Simulation summary

Experiment gives Mg0.5Zn0.5O (alloy) a band gap of 4.5 eV (film). With LDA, we obtain for the magnesium zinc oxide MgZnO2 in Cm, no. 8 a calculated width of the largest electronic gap close to EF of 1.974 eV and a calculated HOMO-LUMO energy gap ΔEHL of 1.974 eV.
As measured, unstrained Ta2O5 (phase not stated) has a band gap of 4.0 eV (approximate). Calculations on Ta2O5 in Cmmm (under +1.5% of biaxial strain in the (001) plane) with HSE06 yield a calculated width of the largest electronic gap close to EF of 3.539 eV and a calculated HOMO-LUMO energy gap ΔEHL of 3.539 eV.
With PBEsol, we obtain for the neutral Ge vacancy (V(Ge)) (site 3 of 3) in Ge3N8Si3 in Pm, no. 6 (28-atom supercell) a calculated width of the largest electronic gap close to EF of 2.591 eV and a calculated HOMO-LUMO energy gap ΔEHL of 0.000 eV.
Calculations on the neutral Na vacancy (V(Na)) in CaF2Na2O in P4/mmm, no. 123 (24-atom supercell) with optB88-vdW yield a calculated width of the largest electronic gap close to EF of 2.677 eV and a calculated HOMO-LUMO energy gap ΔEHL of 0.000 eV.